Computed values

With SevenNet-0 (machine-learned potential), we obtain for Ca4Cu3Zn (Pmm2) a B0 of 33 GPa.
With optB88-vdW, we obtain for MgPd2Ag (Fm-3m) a B0 of 111 GPa.
Calculations on BaMgBi2 (I4/mmm) with SevenNet-0 (machine-learned potential) yield a B0 of 22 GPa.
Calculations on PuPt (Pm-3m) with MACE-MPA-0 (machine-learned potential) yield a B0 of 104 GPa.
Calculations on CoPdAu2Sn4 (C2/m) with SevenNet-l3i5 (machine-learned potential) yield a B0 of 90 GPa.
Calculations on Au6Ni5 (Immm) with MACE-MPA-0 (machine-learned potential) yield a B0 of 136 GPa.
With PBEsol, we obtain for Cs2Rb2Mg4Sb3As (I4mm) a B0 of 20 GPa.
Calculations on CuGa2PSe2 (I-4m2) with PET-OMAD-S (machine-learned potential) yield a B0 of 72 GPa.
Calculations on RuSi2 (P4/mmm) with PBEsol yield a B0 of 189 GPa.
With SevenNet-0 (machine-learned potential), we obtain for BaLaBiZrO6 (R3) a B0 of 73 GPa.
With r²SCAN, we obtain for CsMg2I5 (C2) a B0 of 7 GPa.
With PET-OMat-S (machine-learned potential), we obtain for TaV2CrN4 (R3m) a B0 of 260 GPa.
With SevenNet-0 (machine-learned potential), we obtain for Li2TaBiO6 (R3) a B0 of 90 GPa.
Calculations on TiFe2Cd (P4/mmm) with r²SCAN (remark: doubtful) yield a B0 of 102 GPa.
Calculations on Zn4SSe3 (Pmm2) with HSE06 yield a B0 of 65 GPa.
With PET-OMat-S (machine-learned potential), we obtain for ZnCrO2 (Cmmm) (remark: doubtful: it relaxed to a cell whose proportions differ from the given one's by over 8%) a B0 of 122 GPa.